First-principles data

At the r²SCAN+rVV10 with HSE06 band edges level, a Pd(100) contact to InN(11-20), lattice match 4 (remark: this method failed a lab check: a barrier's change between two metals on one substrate) shows a ΦBn of -0.514 eV and a ΦBp of 1.20 eV. At the r²SCAN+rVV10 with HSE06 band edges level, a ZrB12(100) contact to Cs2Se3(010) (remark: this method failed a lab check: a barrier's change between two metals on one substrate) shows a ΦBn of 0.293 eV and a ΦBp of 1.35 eV. At the r²SCAN+rVV10 with HSE06 band edges level, Fm-3m Al(111) on Pnma CaMnO3(100) (remark: this method failed a lab check: a barrier's change between two metals on one substrate) shows a ΦBn of -0.457 eV and a ΦBp of 2.37 eV. According to r²SCAN+rVV10 with HSE06 band edges, a Nb4AlC3(0001) contact to Bi2Se3O10(110) (remark: this method failed a lab check: a barrier's change between two metals on one substrate) has a ΦBn of 2.04 eV and a ΦBp of 2.65 eV. According to r²SCAN+rVV10 with HSE06 band edges, a Pt(111) contact to FeAs2(010), lattice match 4 (remark: this method failed a lab check: a barrier's change between two metals on one substrate) has a ΦBn of 0.401 eV and a ΦBp of 0.923 eV. At the r²SCAN+rVV10 with HSE06 band edges level, a Nb(110) contact to Mg3BN3(10-10) (remark: this method failed a lab check: a barrier's change between two metals on one substrate) shows a ΦBn of 0.699 eV and a ΦBp of 1.88 eV. According to r²SCAN+rVV10 with HSE06 band edges, a Ta2C(0001) contact to V2Se9(110) (remark: this method failed a lab check: a barrier's change between two metals on one substrate) has a ΦBn of 0.881 eV and a ΦBp of 0.653 eV. According to r²SCAN+rVV10 with HSE06 band edges, a NbGa3(101) contact to CdSnAs2(110) (remark: this method failed a lab check: a barrier's change between two metals on one substrate) has a ΦBn of -0.385 eV and a ΦBp of 0.576 eV. According to r²SCAN+rVV10 with HSE06 band edges, Pmmn CuTe(001) on P63mc CdSe(11-20) (remark: this method failed a lab check: a barrier's change between two metals on one substrate) has a ΦBn of 0.342 eV and a ΦBp of 1.12 eV. According to r²SCAN+rVV10 with HSE06 band edges, Sn(100) on a SrF2(110) substrate has a ΦBn of 3.85 eV. At the r²SCAN with HSE06 band edges level, CdSe(10-10) contacted by Tb (remark: this method failed a lab check: a barrier's change between two contacts on one III–V crystal; this method failed a lab check: a barrier's change between two nitrides or other such compounds on Si or Ge; 4f levels left out) shows a ΦBn of -0.317 eV and a ΦBp of 1.73 eV. At the r²SCAN+rVV10 with HSE06 band edges level, In(101) on a ZrO2-ended BaZrO3(001) substrate shows a ΦBn of 1.31 eV. According to r²SCAN+rVV10 with HSE06 band edges, Pm-3m AuZn(111) on P-3m1 BaMg2As2(0001) (remark: this method failed a lab check: a barrier's change between two metals on one substrate) has a ΦBn of 0.830 eV and a ΦBp of 0.743 eV. According to r²SCAN+rVV10 with HSE06 band edges, monolayer PtS2 on TiTe2 (remark: this method failed a lab check: a barrier's change between two contacts, against spectra) has a ΦBn of 0.777 eV and a ΦBp of 1.87 eV. According to r²SCAN+rVV10 with HSE06 band edges, Pm-3m HfRu(110) on C2/c Ta2O5(110) (remark: this method failed a lab check: a barrier's change between two metals on one substrate) has a ΦBn of 0.652 eV and a ΦBp of 4.03 eV. At the r²SCAN+rVV10 with HSE06 band edges level, Fm-3m VH2(110) on P-421m AgYTe2(100) (remark: this method failed a lab check: a barrier's change between two metals on one substrate) shows a ΦBn of 0.970 eV and a ΦBp of 0.467 eV. According to r²SCAN+rVV10 with HSE06 band edges, a Pt(111) contact to AgCd2GaS4(100) (remark: this method failed a lab check: a barrier's change between two metals on one substrate) has a ΦBn of 0.932 eV and a ΦBp of 1.29 eV. At the r²SCAN+rVV10 with HSE06 band edges level, a MoP(10-11) contact to TlSe(211) (remark: this method failed a lab check: a barrier's change between two metals on one substrate) shows a ΦBn of 0.479 eV and a ΦBp of 0.0440 eV. At the r²SCAN+rVV10 with HSE06 band edges level, a SrNb4O6(001) contact to ZrSiO4(110) (remark: this method failed a lab check: a barrier's change between two metals on one substrate) shows a ΦBn of 0.953 eV and a ΦBp of 5.54 eV. At the r²SCAN+rVV10 with HSE06 band edges level, Tl(0001) on a bixbyite-type In2O3(110) substrate shows a ΦBn of -0.110 eV. According to r²SCAN+rVV10 with HSE06 band edges, a Ta2C(0001) contact to CsICl2(01-12) (remark: this method failed a lab check: a barrier's change between two metals on one substrate) has a ΦBn of 1.60 eV and a ΦBp of 1.61 eV. At the r²SCAN+rVV10 with HSE06 band edges level, a Hf2S(0001) contact to KHoS2(0001), lattice match 3 (remark: this method failed a lab check: a barrier's change between two metals on one substrate; 4f levels left out) shows a ΦBn of 2.92 eV and a ΦBp of 0.262 eV. According to r²SCAN+rVV10 with HSE06 band edges, an Al(111) contact to MgAl2C2(0001) (remark: this method failed a lab check: a barrier's change between two metals on one substrate) has a ΦBn of 1.84 eV and a ΦBp of 0.689 eV. At the r²SCAN with HSE06 band edges level, In2AsP(001) contacted by Ti2AlN (remark: this method failed a lab check: a barrier's change between two contacts on one III–V crystal; this method failed a lab check: a barrier's change between two nitrides or other such compounds on Si or Ge) shows a ΦBn of -0.109 eV and a ΦBp of 0.860 eV.